Simulation summary

We ran r2SCAN+rVV10 on C16H12N2 (space group P21/c) and found that its field gradient Vzz (N) is -9.06 ×10²¹ V/m², its field gradient's asymmetry (N) is 0.16, its quadrupole coupling size (N) is 4.48 MHz and its highest NQR line (N) is 3.54 MHz.
When YNb6Cl18 (space group R-3) is calculated with r2SCAN+rVV10, the field gradient Vzz (Y) is -0.68 ×10²¹ V/m², the field gradient's asymmetry (Y) is 0.00, the field gradient Vzz (Nb) is -7.06 ×10²¹ V/m², the field gradient's asymmetry (Nb) is 0.01, the quadrupole coupling size (Nb) is 54.6 MHz and the highest NQR line (Nb) is 9.11 MHz.
We ran r²SCAN on Hf4ZnAlC2 (space group P-6m2) and found that its field gradient Vzz (Zn) is -13.0 ×10²¹ V/m², its field gradient's asymmetry (Zn) is 0.00, its quadrupole coupling size (Zn) is 38.4 MHz, its highest NQR line (Zn) is 11.5 MHz, its field gradient Vzz (Al) is -5.10 ×10²¹ V/m² and its field gradient's asymmetry (Al) is 0.00.
We ran r²SCAN on Zr3Co2Zn9 (space group Immm) and found that its field gradient Vzz (Co) is -2.21 ×10²¹ V/m², its field gradient's asymmetry (Co) is 0.95, its quadrupole coupling size (Co) is 22.5 MHz and its highest NQR line (Co) is 4.35 MHz.
We ran r²SCAN on MnFeB (space group Cmcm) and found that its field gradient Vzz (Mn) is 1.33 ×10²¹ V/m², its field gradient's asymmetry (Mn) is 0.16, its quadrupole coupling size (Mn) is 10.6 MHz, its highest NQR line (Mn) is 3.17 MHz, its field gradient Vzz (Fe) is -0.51 ×10²¹ V/m² and its field gradient's asymmetry (Fe) is 0.02.
When K3TbSi3O8(OH)2 (space group Pnma) is calculated with r²SCAN, the field gradient Vzz (H) is 2.65 ×10²¹ V/m², the field gradient's asymmetry (H) is 0.07, the quadrupole coupling size (H) is 0.183 MHz and the highest NQR line (H) is 0.141 MHz.
We ran r2SCAN+rVV10 on CsSrCdBr5 (space group C2/c) and found that its field gradient Vzz (Cs) is 6.19 ×10²¹ V/m², its field gradient's asymmetry (Cs) is 0.15, its quadrupole coupling size (Cs) is 0.514 MHz, its highest NQR line (Cs) is 0.110 MHz, its field gradient Vzz (Sr) is -5.96 ×10²¹ V/m² and its field gradient's asymmetry (Sr) is 0.22.
We ran r2SCAN+rVV10 on Th3P4-type U3Sb4 and found that its field gradient Vzz (Sb) is 5.64 ×10²¹ V/m², its field gradient's asymmetry (Sb) is 0.23, its quadrupole coupling size (Sb) is 74.1 MHz and its highest NQR line (Sb) is 22.0 MHz.
We ran r2SCAN+rVV10 on La7P5S (space group Cmcm) and found that its field gradient Vzz (S) is 1.41 ×10²¹ V/m², its field gradient's asymmetry (S) is 0.82, its quadrupole coupling size (S) is 2.37 MHz and its highest NQR line (S) is 1.31 MHz.
When KCaCuF6 (space group Imma) is calculated with r²SCAN, the field gradient Vzz (K) is 1.23 ×10²¹ V/m², the field gradient's asymmetry (K) is 0.13, the quadrupole coupling size (K) is 1.79 MHz, the highest NQR line (K) is 0.899 MHz, the field gradient Vzz (Ca) is 4.40 ×10²¹ V/m² and the field gradient's asymmetry (Ca) is 0.98.
When MgZn2TeO6 (space group C2/c) is calculated with r²SCAN, the field gradient Vzz (Mg) is 1.29 ×10²¹ V/m², the field gradient's asymmetry (Mg) is 0.31, the quadrupole coupling size (Mg) is 6.21 MHz, the highest NQR line (Mg) is 1.83 MHz, the field gradient Vzz (Zn) is -2.81 ×10²¹ V/m² and the field gradient's asymmetry (Zn) is 0.88.
When BaSrCe2O6 (space group P21/m) is calculated with r²SCAN, the field gradient Vzz (Ba) is -6.50 ×10²¹ V/m², the field gradient's asymmetry (Ba) is 0.15, the quadrupole coupling size (Ba) is 37.1 MHz, the highest NQR line (Ba) is 18.6 MHz, the field gradient Vzz (Sr) is -6.82 ×10²¹ V/m² and the field gradient's asymmetry (Sr) is 0.01.
We ran r²SCAN on K2PbF4 (space group Pbam) and found that its field gradient Vzz (K) is 1.51 ×10²¹ V/m², its field gradient's asymmetry (K) is 0.51, its quadrupole coupling size (K) is 2.20 MHz, its highest NQR line (K) is 1.14 MHz, its field gradient Vzz (Pb) is 15.5 ×10²¹ V/m² and its field gradient's asymmetry (Pb) is 0.55.
We ran r²SCAN on LiPa5S8 (space group C2) and found that its field gradient Vzz (Li) is 0.10 ×10²¹ V/m², its field gradient's asymmetry (Li) is 0.01, its quadrupole coupling size (Li) is 0.100 MHz and its highest NQR line (Li) is 0.050 MHz.
When CsTlVCl6 (space group C2) is calculated with r2SCAN+U+rVV10, the field gradient Vzz (V) is 8.67 ×10²¹ V/m², the field gradient's asymmetry (V) is 0.06, the quadrupole coupling size (V) is 10.9 MHz and the highest NQR line (V) is 2.34 MHz.
When Mg14ZnAl (space group P4/mmm) is calculated with r²SCAN, the field gradient Vzz (Zn) is 0.82 ×10²¹ V/m², the field gradient's asymmetry (Zn) is 0.00, the quadrupole coupling size (Zn) is 2.42 MHz, the highest NQR line (Zn) is 0.725 MHz, the field gradient Vzz (Al) is 0.37 ×10²¹ V/m² and the field gradient's asymmetry (Al) is 0.00.